* C_i near SiO$_{2}$ on polar-face 4H-SiC (model 3), distance 0.6 Å into a-SiO$_{2}$ from interface 2 with C-face 4H-SiC (000-1), bonding: 1 C + 1 O (q = +2), 1 C + 1 H + 1 O + 1 Si (q = -2): HSE06 (remark: one site in one model; one charge is only metastable; includes a wider rearrangement of the stack; the defect moves or rebonds away from this site; this method missed its lab check) transition level above valence band of 4H-SiC (0/-2) 3.27 eV, transition level below conduction band of 4H-SiC (0/-2) -0.13 eV, transition level above valence band of amorphous SiO2 (0/-2) 5.89 eV, transition level below conduction band of amorphous SiO2 (0/-2) 1.58 eV